ωB97X-D3(BJ) run on the transition state of the gas-phase addition Ta((CH3)3CN)(N(CH3)2)3 + BCl3 → Ta(BCl2NC(CH3)3)(N(CH3)2)3Cl, singlet path, step 1 of 2 finished: B-Cl internuclear distance for the bond broken in going from reactants to products = 1.76 angstrom, B-Cl MBO (bond broken on reaction) = 1.21, Ta–Cl distance (bond formed in the reaction) = 3.28 angstrom, MBO(Ta–Cl) for the bond formed during the reaction = 0.12, B–N distance (bond formed in the reaction) = 2.74 angstrom, MBO(B–N) for the bond formed during the reaction = 0.10
DFT-r2SCAN run on beta-Ga2O3 in C2/m, N on O's site next to Zr on Ga's site, charge 0, on the O site with 4 Ga at 1.87 to 2.07 Å and the Ga site with 6 O at 1.94 to 2.07 Å (remark: such values missed their lab check, which had only other elements) finished: initial-state Ga 2p core-level shift ΔE_B with respect to the perfect crystal for the atom at 2.3 Å from the defect centre = -0.15 eV, initial-state Ga 2p core-level shift ΔE_B with respect to the perfect crystal for the atom at 2.4 Å from the defect centre = -0.17 eV, initial-state Ga 2p core-level shift ΔE_B with respect to the perfect crystal for the atom at 2.6 Å from the defect centre = -0.38 eV
r2SCAN-D4//ωB97X-D3(BJ) run on TaH2(CH3O)3···SiH3OCH3 product complex formed by gas-phase ligand exchange between TaH(CH3O)4 and SiH4, spin-zero state (remark: not checked against measurements) finished: 298 K enthalpy referenced to the isolated reactants = 15.6 kJ mol⁻¹
r2SCAN+rVV10 run on OH-terminated α-Al2O3(0001) with 15.3 bridging OH nm⁻², band of the bend of OH bonded to two Al (mixed with the rock of CH3 bonded to Si; the lower in wavenumber of 2 such; 6 modes per cell) at the reacting site before the step O-SiMe3* + TiCl4 → O-TiCl3* + SiMe3Cl (earlier: SiMe3(NMe2) binds at O-H and loses NMe2 as HNMe2), cell area 1.4 nm² (remark: such values missed their lab check in r2SCAN+rVV10) finished: intensity-weighted centroid of the harmonic frequencies = 870 1/cm, ν̃_harm with H replaced by ²H = 684 1/cm
PBEsol ΔSCF on r2SCAN+rVV10 geometries run on bare NiSi(010), in the setting Pnma, whose b is the shortest axis, N atom (bonded to 2 C and Ta, and to Si of the surface) of intact adsorbed Ta(NtBu)(NEt2)3, coverage 0.44 per nm² (remark: its lab check passed, but had no case like this; the thin slab distorts; the surface is metastable, as it has a lower form) finished: N 1s binding energy (referenced to the Fermi level, calibrated to one measured line) = 399.39 eV
DFT-PBEsol run on NH2/NH-terminated β-Si3N4(10-10) (4.5 NH2 nm⁻², 4.5 NH nm⁻²), band of the N-H stretch of NH bonded to two Si (2 modes per cell) at the reacting site after the step N-H* + Hf(NMe2)4 → N-Hf(NMe2)3* + HNMe2, cell area 1.3 nm² (remark: not checked against measurements; the product may have lower forms; rough, from few k-points) finished: in-plane IR intensity per cell (x + y) = 12 km/mol
HSE06 on r2SCAN geometries run on amorphous In-Ga-O with In:Ga = 1:1, O atom (bonded to 3 In and 1 Ga; to 2 In and 1 Ga without the defect; 3.01 Å from the defect) at interstitial H (charge -1; as a hydroxyl; nearest metals Ga at 2.6 Å, In at 2.7 Å, In at 2.9 Å, In at 2.9 Å and Ga at 2.9 Å) (remark: such values missed their lab check; a learned potential made the glass; metals trap two of the electrons, and in HSE06 such forms are almost never as stable as charge +1; the sign means little, as η is near 1) finished: C_Q (e²qQ/h) of ¹⁷O = -3.67 MHz
r2SCAN+rVV10 run on bilayer of GaSe-type In2SeTe (Se-In-In-Te from the bottom) in AbbA BccB stacking, sites labeled bottom to top, uppercase for anions and lowercase for cations (remark: not checked against measurements) finished: calculated band gap = 1.22 eV
r2SCAN+rVV10 run on 1H-WSe2 monolayer, free-standing, with two side-by-side Se vacancies in the upper Se plane and one V atom, where the adatom comes to rest after approaching the upper face finished: V Bader charge = 0.83 e, Hirshfeld atomic spin moment, V = 1.34 μB, net spin moment = 1 μB, minimum V–W separation = 2.54 angstrom, minimum V–Se separation = 2.78 angstrom
ωB97X-D3(BJ) run on gaseous NbCl5(PMe3), name: pentachloro(trimethylphosphine)niobium finished: widest angle at niobium between Nb–Cl and Nb–P bonds = 174 degrees
r2SCAN ΔSCF on r2SCAN+rVV10 geometries run on clean (111) surface of copper, C atom (in CH3; bonded to 3 H, and to 3 Cu of the surface) of the adsorbed product of the step AlMe3 → AlMe2* + Me*, adsorption density 1.14 nm⁻² (remark: not checked against measurements; the product may have lower forms) finished: ΔBE(C 1s) vs. C bonded to 3 H and Al in AlMe3(g) (adsorbate-free surface work function added) = -1.00 eV, initial-state part of the C 1s shift (relative to C bonded to 3 H and Al in gaseous AlMe3, after adding the adsorbate-free surface's work function) = 2.26 eV, final-state (screening) part of the C 1s shift (relative to C bonded to 3 H and Al in gaseous AlMe3, after adding the adsorbate-free surface's work function) = -3.26 eV
LAK on r2SCAN geometries run on amorphous In-Zn oxide (In:Zn = 1:3), O atom (bonded to 2 In and 2 Zn at 1.98 to 2.23 Å), defect-free, quenched sample 7 (remark: such values missed their lab check; a learned potential made the glass) finished: C_Q (e²qQ/h) of ¹⁷O = 2.04 MHz
HSE06 on r2SCAN geometries run on amorphous In-Ga-O with In:Ga = 3:1, Ga atom (bonded to 4 O; 3.74 Å from the defect) at an O vacancy (charge 0; the missing O was bonded to 3 In and 1 Ga; nearest metals In at 1.8 Å, In at 2.0 Å, Ga at 2.1 Å, In at 2.7 Å and Ga at 3.7 Å) (remark: such values missed their lab check; a learned potential made the glass; it may ionize in a larger cell) finished: ⁷¹Ga quadrupole coupling constant (C_Q) = 23.3 MHz
DFT-HSE06 run on MgZnSe2 in P-4m2, Ta on Zn's site, an ordered alloy finished: shortest Ta–Se bond length, q = +3 = 2.41 angstrom, off-center distance of the Ta dopant, charge state +3 = 0.01 angstrom, shortest Ta–Se bond length, q = +1 = 2.53 angstrom, off-center distance of the Ta dopant, charge state +1 = 0.00 angstrom, shortest Ta–Se bond length, q = 0 = 2.50 angstrom, off-center distance of the Ta dopant, charge state 0 = 0.41 angstrom
r2SCAN+rVV10 on rescaled rev-vdW-DF2 geometries run on substitutional Ag on the Si site 2.3 Å below the Mo/Si-terminated (110) surface of tetragonal MoSi2 (remark: the same calculation in rev-vdW-DF2 missed its lab check on pure metals) finished: ΔE_sub (Ag from Ag(s), Si to Si(s)) = 3.39 eV
TASK on r2SCAN geometries run on Se-substituted AlP (F-43m, P-site dopant fraction 6.25%, dopant concentration 1.5×10²¹ cm⁻³), without spin-orbit coupling, periodic arrangement of neutral dopant atoms, undoped bulk r2SCAN cell dimensions (remark: not checked against measurements) finished: Fermi energy measured from the bottom of the conduction band = 0.526 eV
HSE06 ΔSCF on r2SCAN+rVV10 geometries run on AlN (10-10) face with all top aluminum sites singly occupied by OH and all top nitrogen sites singly occupied by hydrogen, Cl atom (bonded to Al; accepting an H bond from O) of intact adsorbed AlMe2Cl, adsorption density 1.08 nm⁻² (remark: its lab check passed, but had no case like this; the surface is metastable, as it has a lower form) finished: Cl 2p3/2 core-level binding energy (CLBE, from the surface's pre-adsorption vacuum level, aligned to one measured peak) = 203.42 eV
rev-vdW-DF2 run on Al(CH3CH(CH2)CH3)3Cl adsorbed on Al-terminated D0₂₃-ZrAl3(110) (remark: this method missed its lab check) finished: formation energy (reference phases: Al(s), CH4(g), HCl(g), H2(g)) = 4.93 eV
DFT-r2SCAN run on an extra Sn atom in amorphous HfO2, charge +2, Fermi level at mid-gap, mean over cells' lowest sites (remark: not checked against measurements; a learned potential made the glass; the glass settled further in some cells) finished: E_sol (ref. bulk Sn) = 0.70 eV, solution energy relative to a free tin atom = -2.43 eV
r2SCAN-D4/SMD//B3LYP-D4 run on Ga–As bond cleavage in Ga(OH)2(H2O)-AsH2 (a cluster model of GaAs) by HF in aqueous solution, microsolvated by 4 extra waters, 1 mol/L etchant, metal binds the entering ligand first (remark: this method missed its lab check; the change with temperature is unreliable; the metal has fewer neighbors than in many solids, so may react far more easily than its film; the metal may hold too few waters; ωB97M-V's barriers on metals are below measured ones) finished: log10(k_Eyring/s⁻¹) per bond at 80 °C with 1 mol/L etchant = 2.4
ωB97X-D3(BJ) run on MoO(C2H5)Cl2···Al(C2H5)2Cl product complex formed by gas-phase ligand exchange between MoOCl3 and Al(C2H5)3, spin multiplicity 2 finished: Al–Cl distance (bond formed in the reaction) = 2.30 angstrom, MBO(Al–Cl) for the bond formed during the reaction = 0.57
r2SCAN+rVV10 run on As2Se3 glass, reaction Se-Se + HCl → Se-Cl + H-Se of one molecule with one Se-Se bond, at one 2.35 Å bond picked as typical, with the attacked Se bonded to 1 Se and 1 As, and the leaving Se to 1 Se and 1 As at an angle of 103° to the bond, with the molecule beside it, before it reacts (remark: a learned potential made the glass) finished: d(Se_attacked–Se_leaving) = 2.36 angstrom, internuclear distance r between the attacked selenium and the chlorine of the attacking molecule = 4.41 angstrom, distance between the attacking molecule's chlorine and the transferring hydrogen = 1.35 angstrom, distance between the leaving-group selenium and the transferring hydrogen = 2.10 angstrom
r2SCAN+rVV10 run on Cu2O(111) (clean surface), etch step *Cu + *OH + HBr(g) → *Cu-Br + H2O(g) (HBr turning OH into H2O; once the site has reacted with 1 HBr), 1.24 nm² surface cell (remark: not checked against measurements; a barrierless path may exist; a higher saddle may lie on the way; the saddle covers only a later part of the step; the surface is metastable, as it has a lower form) finished: activation barrier relative to the adsorbed reactants = 0.29 eV, E(TS) − E(separated reactants) = -0.57 eV, largest forward energy span between any two states of the reaction profile, including desorption = 0.79 eV
DFT-r2SCAN run on argutite (GeO2), Sb(Ge), ground-state structure at each charge state q (remark: not checked against measurements) finished: ΔV_rel (q = +1, E_F = E_V) = 6.7 Å³, defect relaxation volume in charge state +1 at E_F = E_CBM = 14.9 Å³, dE_f/dε_∥ ((001) biaxial strain, tension positive, charge state +1, E_F = E_VBM) = -101 meV/%, formation energy change per unit tensile strain under [100] uniaxial stress, q = +1, E_F at the valence band maximum = -27 meV/%